- α-cristobalite SiO2(101) with 4.9 single silanols per nm², band of the torsion of OH bonded to Si (mixed with the bend of OH bonded to Zr; one mode per cell) at the reacting site before the step Zr-O-H* + Hf(NMe2)4 → Zr-O-Hf(NMe2)3* + HNMe2 (earlier: ZrCl4 binds at O-H and loses Cl as HCl, then H2O replaces the grafted group's Cl with OH, releasing HCl (three times)), 1.6 nm² cell: DFT-PBEsol (remark: such values missed their lab check in r2SCAN+rVV10) harmonic wavenumber 864 cm-1